DFT results

Q: What does PBE0-D3(BJ)//ωB97X-D3(BJ) give for the dissociation of CoCl(NH₂) into Co(NH₂) and Cl in the gas phase (remark: not checked against measurements)?
A: The bond dissociation energy at 0 K is 4.55 eV.

Q: What does ωB97M-V without VV10//ωB97X-D3(BJ) give for gaseous BFI (name: fluoroiodoboron)?
A: The dipole moment is 0.11 D.